Calculated properties

single Al adatom at a type-A step edge (square microfacet) of Cu(111) | transition-state theory on PBEsol with r2SCAN+rVV10's prefactor (remark: the same calculation in r2SCAN+rVV10 missed its lab check on barriers) | ledge-diffusion hop rate per path along the step bottom at 25 °C 1.3e+07 s⁻¹ | ledge-diffusion hop rate per path along the step bottom at 100 °C 1.8e+08 s⁻¹ | ledge-diffusion hop rate per path along the step bottom at 250 °C 3.4e+09 s⁻¹ | ledge-diffusion hop rate per path along the step bottom at 400 °C 1.8e+10 s⁻¹
single Au adatom at a type-A step edge (square microfacet) of Al(111) | transition-state theory on PBEsol with r2SCAN+rVV10's prefactor (remark: the same calculation in r2SCAN+rVV10 missed its lab check on barriers) | ledge-diffusion hop rate per path along the step bottom at 25 °C 17000 s⁻¹ | ledge-diffusion hop rate per path along the step bottom at 100 °C 740000 s⁻¹ | ledge-diffusion hop rate per path along the step bottom at 250 °C 5.5e+07 s⁻¹ | ledge-diffusion hop rate per path along the step bottom at 400 °C 6e+08 s⁻¹
stepped W(110) surface with a single Ag adatom at a close-packed step | transition-state theory on RPBE with r2SCAN+rVV10's prefactor (remark: the same calculation in r2SCAN+rVV10 missed its lab check on barriers) | ledge-diffusion hop rate per path along the step bottom at 25 °C 1e+09 s⁻¹ | ledge-diffusion hop rate per path along the step bottom at 100 °C 4.2e+09 s⁻¹ | ledge-diffusion hop rate per path along the step bottom at 250 °C 2.1e+10 s⁻¹ | ledge-diffusion hop rate per path along the step bottom at 400 °C 5.2e+10 s⁻¹
a single Ru adatom at a B step (with a triangular microfacet), with In in every third site of its edge, of Ru(0001) | transition-state theory on PBEsol (remark: the same calculation in r2SCAN+rVV10 missed its lab check on barriers; the adatom is metastable, as it's lower once it enters or rearranges the surface; functionals disagree on its spin; the added element's arrangement is assumed) | ledge-diffusion hop rate per path along the step bottom at 25 °C 1.1e-08 s⁻¹ | ledge-diffusion hop rate per path along the step bottom at 100 °C 0.00012 s⁻¹ | ledge-diffusion hop rate per path along the step bottom at 250 °C 5.3 s⁻¹ | ledge-diffusion hop rate per path along the step bottom at 400 °C 2000 s⁻¹